Simulation summary

Q: What does SOGGA give for the Co2 Cu1 Pt2 (110) surface [Imm2] (slab thickness = 4.3 Å)?
A: The density of states within about 0.2 eV of the Fermi energy is 1.028 states/eV per atom, the spin polarization near the Fermi level is -63.27 % and the max. atomic spin moment m_s is 1.909 Bohr magnetons.

Task: estimate the DFT-r2SCAN result for the Ag2 Al1 (100) surface [P4/nmm] (slab thickness = 7.1 Å) (remark: doubtful).
Answer: density of states within about 0.2 eV of the Fermi energy 0.395 states/eV per atom

Q: What does BEEF-vdW give for the (110) surface of Hf3SiC [Cmcm] (6.5 Å film)?
A: The density of states within about 0.2 eV of the Fermi energy is 0.736 states/eV per atom.

Q: What does DFT-PBEsol give for the Ba1 S3 Y2 (10-10) surface [P-3m1] (slab thickness = 6.9 Å)?
A: The density of states within about 0.2 eV of the Fermi energy is 0.825 states/eV per atom.

Q: What does DFT-PBEsol give for a (001)-oriented film of Cr1 Ra1 S2 (thickness ≈ 9 Å, indices referred to the ordered cell)?
A: The density of states within about 0.2 eV of the Fermi energy is 0.146 states/eV per atom, the spin polarization near the Fermi level is 63.65 % and the max. atomic spin moment m_s is 3.232 Bohr magnetons.

Task: estimate the DFT-PBEsol result for the Au4 Pd3 Y1 (100) surface [Immm] (slab thickness = 9.9 Å).
Answer: density of states within about 0.2 eV of the Fermi energy 0.380 states/eV per atom

Task: estimate the DFT-PBEsol result for the Au1 Cu5 Sn6 (11-20) surface [P-31m] (slab thickness = 3.6 Å) (remark: doubtful).
Answer: density of states within about 0.2 eV of the Fermi energy 0.476 states/eV per atom

Q: What does DFT-r2SCAN give for the La3 Pd2 Sn4 (010) surface [C2/m] (slab thickness = 7.0 Å)?
A: The density of states within about 0.2 eV of the Fermi energy is 0.897 states/eV per atom.

Q: What does DFT-r2SCAN give for the In1 Pd3 Sn1 (100) surface [C2/m] (slab thickness = 4.9 Å) (remark: doubtful)?
A: The density of states within about 0.2 eV of the Fermi energy is 0.597 states/eV per atom.

Q: What does DFT-HSE06 give for the Ag1 Bi1 Sn1 (100) surface [I4mm] (slab thickness = 6.7 Å) (remark: doubtful)?
A: The density of states within about 0.2 eV of the Fermi energy is 0.415 states/eV per atom.

Q: What does r²SCAN+SOC give for the Ga1 Mg2 Ru1 (10-10) surface [P63/mmc] (slab thickness = 14.9 Å)?
A: The density of states within about 0.2 eV of the Fermi energy is 0.555 states/eV per atom.

Task: estimate the GAM result for a (100)-oriented film of Ba1 Pt2 Zn4 (about 8 Å thick, orientation given in the ordered crystal's axes, with magnesium in place of the outermost zinc).
Answer: density of states within about 0.2 eV of the Fermi energy 0.400 states/eV per atom

Task: estimate the DFT (LDA) result for ZrVSe4 [P2/m].
Answer: density of states within about 0.2 eV of the Fermi energy 0.638 states/eV per atom, spin polarization near the Fermi level 71.34 % and max. atomic spin moment m_s 1.112 Bohr magnetons

Task: estimate the DFT-r2SCAN result for the Mg3 Rh4 W1 (100) surface [I4/mmm] (slab thickness = 4.3 Å) (remark: doubtful).
Answer: density of states within about 0.2 eV of the Fermi energy 0.466 states/eV per atom

Task: estimate the r²SCAN+rVV10 result for the Ga1 Ni2 Y2 (010) surface [Immm] (slab thickness = 7.9 Å).
Answer: density of states within about 0.2 eV of the Fermi energy 0.843 states/eV per atom

Task: estimate the HISS result for the Mo1 Pt4 (100) surface [I4/m] (slab thickness = 9.3 Å).
Answer: density of states within about 0.2 eV of the Fermi energy 0.559 states/eV per atom